Formula & Symmetry & System & Method & Remark & Result \\
\hline
zinc-blende SiGe & F-43m & S on Si's site, an ordered alloy, charge +1, spin 1/2, about Td symmetry, nucleus: Si with 4 Ge at 2.40 to 2.41 Å, 5.97 Å from the atom with the most spin, mean of 12 alike & r²SCAN on HSE06 geometries & - & Voronoi atomic spin population ρ 0.009 electrons \\
a-Ga-Zn-O (cation ratio Ga:Zn = 2:1) & - & O atom (neighbours Ga at 1.90 Å (which has 4 O), Ga at 1.90 Å (4 O), Ga at 1.95 Å (4 O); 2.37 Å from the defect) at an O vacancy (charge +2; the missing O was bonded to 2 Ga and 2 Zn; nearest metals Ga at 2.2 Å, Zn at 2.4 Å, Ga at 2.4 Å, Zn at 2.7 Å and Zn at 2.8 Å) & r²SCAN & such values missed their lab check; a learned potential made the glass & oxygen-17 quadrupolar coupling C_Q 7.31 MHz; quadrupolar asymmetry 0.28 \\
bare (0001)-oriented titanium surface & - & ordered monolayer of the amine C12H27N (R-NH2 → RNH2*, R = dodecyl) & BEEF-vdW on rev-vdW-DF2 geometries & this kind of calculation missed its lab check; r2SCAN+rVV10's magnetism here may be an artefact; at one density or more, without spin, though the layer may be magnetic & most stable coverage by energy per molecule (among 3.85, 4.49 and 5.39) 4.49 molecules/nm² \\
a-Ga-Zn-O (cation ratio Ga:Zn = 1:1) & - & Ga atom (bonded to 4 O; 3.83 Å from the defect) at an O vacancy with one H 2.2 Å away (charge -1; as H on metal; the missing O was bonded to 2 Ga and 2 Zn; the metals nearest to the vacant site are Ga at 1.4 Å, Ga at 1.6 Å, Zn at 2.1 Å, Zn at 2.6 Å and Zn at 2.7 Å) & r²SCAN & not checked against measurements; a learned potential made the glass; metals trap two of the electrons; without the cell's charged background, about 0.2 eV higher per unit of positive charge; with the core hole its sign may differ & initial-state ΔBE(Ga 1s) vs. the Ga mean in the defect-free film 0.09 eV; initial-state contribution to the Ga 1s binding energy shift, referenced to the same atom with no defect present 0.06 eV \\
clean InAs(111)B-(2×2) surface & - & reaction SiH4(g) → SiH3* + H* (dissociative adsorption) at two atoms of one trimer (bare As and bare As), 1.92 nm² cell & rev-vdW-DF2//r²SCAN+rVV10 & not checked against measurements & E$_{ads}$ before reaction (negative = bound) -0.26 eV \\
zero-bias junction of w-AlN(0001) with Ni-terminated NiSi$_{2}$(001) on both sides & - & 8 cation planes thick, fluorite-type NiSi2 strained to fit the film, abrupt single-domain model, polarized from bottom to top, with one N vacancy in the outermost layer at the top interface, one per 75 Å², neutral cell & PBEsol with a finer k-mesh on r²SCAN+rVV10 geometries & not checked against measurements; an electrode reconstructed & uncorrected vacancy formation energy referenced to N$_{2}$ at 0 K 3.17 eV \\
extra oxygen atom in an interstitial position near the boundary between HfO$_{2}$ (amorphous) and MoS$_{2}$ (monolayer) & - & 0.0 Å into the monolayer MoS2 from interface 2, bonded to 1 Hf + 1 S at charge 0, bonded to 1 Hf + 1 S at charge -2 & HISS & one site in one model; a metastable level in HSE06; includes a wider rearrangement of the stack; not converged with the cell's size; the same calculation in HSE06 missed its lab check & (0/-1) charge transition level above the VBM of monolayer MoS$_{2}$ 2.10 eV; (-1/-2) charge transition level above the VBM of monolayer MoS$_{2}$ 2.00 eV \\
otherwise H-passivated C(111) diamond surface & - & reaction H(g) + F* → HF(g) (abstraction by a radical) at a surface C atom, a neighbouring C bears H, 0.88 nm² cell & ωB97M-V//r²SCAN+rVV10 & r2SCAN+rVV10 missed its lab check on barriers & activation energy from the adsorbed state 1.03 eV; ΔE‡ measured from the infinitely separated reactants 1.05 eV; reverse barrier height with respect to the products in their adsorbed state 1.79 eV; overall kinetic barrier for reaction and desorption (largest cumulative climb between any state and a later one) 1.05 eV \\
homogeneous gas-phase protolytic reaction between Sn(CH$_{3}$)$_{2}$(OH)$_{2}$ and H$_{2}$O producing Sn(CH$_{3}$)(OH)$_{3}$ and CH$_{4}$ & - & - & CCSD(T)//ωB97X-D3(BJ) & the same calculation in ωB97M-V missed its lab check on activation energies; its basis overbinds saddles with such heavy atoms, so the barrier is probably too low & activation enthalpy at 298 K relative to the separated reactants on the singlet surface 127.7 kJ mol⁻¹ \\
hydroxylated (-111) surface of monoclinic HfO$_{2}$ with 2.3 terminal OH/nm² and 2.3 bridging OH/nm² & - & loss peak (mostly the O-H stretch of OH bonded to Hf) in the infrared difference spectrum (after less before, reacting groups only, field normal to the surface, 20 cm-1 line width) of the step O-H* + RuCp2 → O-Ru(C5H5)* + CpH, 1.3 nm² cell & r²SCAN+rVV10 & such values missed their lab check in r2SCAN+rVV10; the product may have lower forms & band position (harmonic approximation) 3813 cm⁻¹ \\
a-Ga-Zn-O (cation ratio Ga:Zn = 1:2) & - & O atom (of a hydroxyl; neighbours Ga at 1.94 Å (which has 5 O), Ga at 2.03 Å (6 O), Zn at 2.10 Å (4 O); H at 0.973 Å; 0.97 Å from the defect) at interstitial H (charge +1; as a hydroxyl; nearest metals Ga at 2.5 Å, Zn at 2.6 Å, Zn at 2.7 Å, Ga at 2.8 Å and Zn at 3.0 Å) & r²SCAN ΔSCF & a learned potential made the glass; includes a lasting rearrangement of the glass; without the cell's charged background, about 0.2 eV higher per unit of positive charge & O 1s core-level shift (CLS) from the mean O binding energy in the pristine film 1.73 eV \\
diffusion of the interstitial Cu along the Σ3 (111)[1-10] symmetric tilt grain boundary in rock-salt TiN & - & - & RPBE & not checked against measurements & defect formation energy at the boundary minus that of the same defect in bulk TiN -0.12 eV \\
RuCl2(CO)3(a) → RuCl2(CO)2(a) + CO(a), RuAl(110), Al/Ru termination & - & - & RPBE//rev-vdW-DF2 & the barrier may be too low, as DFT didn't follow the whole path; it probably has a faster way to split & E$_{TS}$ − E$_{IS}$, with the adsorbed reactant as initial state 0.25 eV; transition-state level on the energy profile, with the gas-phase reactant as zero -2.45 eV \\
hydroxylated m-ZrO$_{2}$(001) at a bridging OH coverage of 7.5 nm⁻² & - & Si atom (in C3H9Si; bonded to 3 C, and to O of the surface) of the adsorbed product of the step O-H* + SiMe3(NMe2) → O-SiMe3* + HNMe2, coverage 0.93 per nm² & HSE06 ΔSCF on r²SCAN+rVV10 geometries & its lab check passed, but had no case like this; the product may have lower forms & binding energy E$_{b}$ of the silicon 2p3/2 level with respect to the vacuum level of the surface without adsorbates (calibrated to one measured line) 105.55 eV \\
single interstitial Ag atom in a-Ta$_{2}$O$_{5}$ & - & charge +1, Fermi level at mid-gap, mean over cells' lowest sites & HSE06 on r²SCAN geometries & not checked against measurements; a learned potential made the glass; the glass settled further in some cells & E$_{sol}$ vs. isolated Ag atom -2.31 eV \\
CSi & F-43m & V substituting for Si at the C core of a 90° Shockley partial, Burgers vector 1/6⟨112⟩, line along ⟨110⟩, glide plane (111), core structure: glide set, with the double-period reconstruction, one defect per 12.3 Å of line & HSE06 on r²SCAN geometries & the same calculation in r2SCAN missed its lab check in Si & dislocation binding energy for a Fermi level 0.55 eV above the valence band maximum, positive if attractive 0.51 eV; dislocation binding energy for a Fermi level 2.23 eV above the valence band maximum, positive if attractive 1.10 eV \\
tetragonal PbTiO3 & P4mm & Ni on Ti's site & r²SCAN & - & nearest-neighbour Ni–O distance, charge state +1 1.91 angstrom; distance of the Ni atom from the lattice site, charge +1 0.17 angstrom \\
H$_{3}$O⁺-assisted cleavage of the Si–O bond by HF in water for the Si(OH)$_{3}$-OSi(OSiH$_{3}$)$_{3}$ cluster model of SiO$_{2}$ & - & 3 further explicit waters, etchant at 1 mol/L, its parts already together, associative path & ωB97M-V/C-PCM//B3LYP-D4 & this method missed its lab check & G(reactant complex) − G(separated reactants) at 25 °C 31.1 kJ mol⁻¹; Gibbs free energy of the first transition state (Si-F bond formation and H transfer) relative to the separated reactants at 25 °C 70.2 kJ mol⁻¹; Gibbs free energy of the first intermediate (adduct) relative to the separated reactants at 25 °C 34.5 kJ mol⁻¹; ΔG(IM2) relative to isolated reactants (adduct, T = 25 °C) 31.6 kJ mol⁻¹; ΔG(TS3, Si–O cleavage) vs. separated reactants at 25 °C 38.7 kJ mol⁻¹; Gibbs energy ΔG of the post-reactive complex relative to the reactants at infinite separation (25 °C) 32.3 kJ mol⁻¹ \\
reaction Ti(CH3)2Cp2* → Ti(cyclo[CCHCHCHCH])(CH3)2(Cp)* + H* on Si-terminated C54-TiSi2(111) precovered with 3.9 N(CH3)2 per nm² & - & 1.82 nm² cell & harmonic transition-state theory on r²SCAN+rVV10//rev-vdW-DF2 & the same calculation in rev-vdW-DF2 missed its lab check on clean surfaces' barriers; the surface itself rearranges; the layer rearranges into a higher form than its reference, and a lower one may exist; the search may have missed a lower arrangement of the layer; the barrier may be far too high, as the top wasn't joined to the reactant; no saddle, as the path falls straight to the products; may be too fast, as any rise to the separated fragments isn't counted & log10 of the forward rate constant in s⁻¹ at 200 °C -12.4; log10 of the forward rate constant in s⁻¹ at 300 °C -8.1; log10 of the forward rate constant in s⁻¹ at 400 °C -5.1; common logarithm of the reaction probability per surface collision from the gas phase at 300 °C, layer blocking not included -20.6 \\
a-In-Zn-O (cation ratio In:Zn = 5:1) & - & O atom (neighbours In at 2.08 Å (which has 5 O), In at 2.12 Å (5 O), In at 2.15 Å (6 O); 3.88 Å from the defect) at an O vacancy (charge 0; the missing O was bonded to 3 In; nearest metals In at 1.6 Å, In at 1.7 Å, In at 2.0 Å and In at 3.8 Å), 1 eV broadening, energy scale calibrated to ZnO's measured peak & LAK with a full core hole on r²SCAN geometries & not checked against measurements; a learned potential made the glass & O K-edge absorption cross section at the 1st of 4 peaks 0.58 Mb; σ$_{abs}$ at O K-edge peak 2 of 4 0.80 Mb; O K-edge absorption cross section at the 3rd of 4 peaks 0.73 Mb; oxygen K-edge X-ray absorption cross section at peak 4 of 4 0.45 Mb \\
dimerized silicon (100)-(2×1) with one Si–H bond per dimer atom & - & reaction Si-H* + AlH3(NMe3) → Si-AlH2(NMe3)* + H2 (ligand exchange on a hydrogen-ended surface), 1.18 nm² cell & rev-vdW-DF2//r²SCAN+rVV10 & not checked against measurements & activation energy from the adsorbed state 1.13 eV; energy of the activated complex with the isolated reactants taken as zero 0.68 eV; back-reaction barrier from the surface-bound products 1.24 eV \\
NbSi2 & P6222 & Hf migration by the vacancy mechanism, on Nb's site, paired with a vacancy of Nb & PBEsol on r²SCAN geometries & not checked against measurements; an upper bound; activation energies built on it missed their lab check & energy barrier for migration parallel to [001] 4.95 eV; E$_{m}$ (3D), upper bound 5.16 eV; highest transition-state energy among the impurity hops, referenced to the ground-state impurity–vacancy complex 4.22 eV \\
ruthenium silicide RuSi & Pm-3m & under a constant hydrostatic pressure of 4 GPa, in shear on (110) along [001], other stresses relaxed, stress and strain counted from the hydrostatic state & r²SCAN & - & minimum phonon frequency over q-points commensurate with a small supercell at a shear strain of 7% (excluding acoustic modes at Γ, imaginary given as negative) 3.60 THz; minimum phonon frequency over q-points commensurate with a small supercell at a shear strain of 10.5% (excluding acoustic modes at Γ, imaginary given as negative) 2.15 THz \\
RhAl intermetallic & Pm-3m & vacancy-assisted indium migration, on Al's site, paired with a vacancy of Al & r²SCAN & - & Bader charge on In at the saddle point 0.79 e; m_In at the TS 0 μB; transition-state relaxation volume 8.2 Å3; d$_{min}$(In-Rh) at the TS 2.43 angstrom \\
o-Hf$_{0.5}$Zr$_{0.5}$O$_{2}$(100) on a-SiO$_{2}$ & - & Si atom (bonded to 4 O at 1.58 to 1.69 Å; 6.6 Å from the defect's centre; 0.9 Å into the amorphous SiO2 from the interface) at an O vacancy with added H (charge +3; 1.4 Å into the amorphous SiO2 from the interface) in a stack & HSE06 ΔSCF & atoms' shifts narrowly missed their lab check; one small model of the interface; the alloy is an ordered stand-in; includes a wider rearrangement of the stack; atoms move off their sites; the passivant doesn't stay bonded at the defect; the frozen core made Si's shifts 12% too large in test molecules & Si 2p CLS vs. mean BE inside defect-free a-SiO$_{2}$ 0.70 eV \\
a-In–Ga–Zn–O with cation ratio In:Ga:Zn = 5:1:3 & - & hydroxyl's O at interstitial H (charge -1; with two electrons trapped on metals) & LAK ΔSCF on r²SCAN geometries & a learned potential made the glass; without the cell's charged background, about 0.2 eV higher per unit of positive charge; most sites may ionize in a larger cell; some sites aren't minima in HSE06; most sites include a lasting rearrangement of the glass; most sites are probably less stable than at charge +1 & O 1s core-level shift (CLS) averaged over 26 sites and referenced to the mean O binding energy in the defect-free film 1.25 eV; E$_{b}$(O 1s, lowest of 26 sites) − E$_{b}$(O 1s, defect-free film mean) 0.35 eV; O 1s binding energy minus its mean over O atoms in the defect-free film, highest of 26 sites 2.14 eV; O 1s core-level shift (CLS) from the mean O 1s binding energy of the defect-free film, averaged over the 10 sites with 2 In and 1 Zn nearest neighbours 1.19 eV; ΔE$_{B}$(O 1s) relative to the O average in the defect-free film (mean of the 4 sites coordinated to 3 In) 1.18 eV \\
glassy ZrSiO$_{4}$ & - & one triplet O2 molecule, at one cell's lowest site, centred 2.42 Å from the nearest atom of the undisturbed glass, closest contact O to O 2.60 Å & rev-vdW-DF2 on r²SCAN+rVV10 geometries & not checked against measurements; a learned potential made the glass; the search can miss sites where the gas takes an electron or reacts & energy of solution from the gas phase (negative if energetically favourable) 0.18 eV \\
(0001) face of ruthenium with 25% of its hcp hollows filled by oxygen in a 2×2 superstructure & - & N atom (bonded to 2 C and Hf; one of 2 alike) of intact adsorbed Hf(NEtMe)4, coverage 0.57 per nm² & RPBE ΔSCF on r²SCAN+rVV10 geometries & its lab check passed, but had no case like this & E$_{B}$(N 1s) (E$_{F}$ = 0, calibrated to one experimental line) 397.88 eV \\
tungsten selenide WSe$_{2}$ & P6$_{3}$/mmc & 2H polytype, in shear on (0001) along [2-1-10], other stresses relaxed & r²SCAN+rVV10 & - & lowest Christoffel eigenvalue ρv² over all propagation directions at 6.1% shear strain 2.7 GPa \\
Cu & Fm-3m & (100) cleavage with S replacing Cu atoms at the fracture plane, 3.92 S per nm² or 1 per 4 primitive cells of the plane, neutral cell, cut between atomic planes 1.79 Å apart & r²SCAN & - & unrelaxed E$_{sep}$ (opening δ = 2.2 Å) 2.373 J m⁻²; unrelaxed cleavage energy at full separation 2.654 J m⁻² \\
a-In-Ga-O (cation ratio In:Ga = 1:2) & - & In atom (bonded to 5 O at 2.06 to 2.46 Å), defect-free, quenched sample 5 & r²SCAN & such values missed their lab check, which had only other elements; a learned potential made the glass & QCC C_Q for In-115 -89 MHz; quadrupolar asymmetry 0.51 \\
an O vacancy near the interface of SiO2 on the polar faces of 4H-SiC & - & 3.5 Å into the amorphous SiO2 from interface 1, the Si face, (0001), of 4H-SiC against SiO2, total charge +1, reaction: Si-H-Si → Si-Si + H on a nearby anion & HSE06 & one path at one site in one model; the products have a lower arrangement; not checked against measurements & reverse activation energy 1.62 eV; E$_{FS}$ − E$_{IS}$ 0.93 eV \\